Calculated properties

Crystal; Space group; Method; Bulk modulus [GPa]
monoclinic IrRuRh3Pt2; Cm, monoclinic; GGA-PBEsol; 314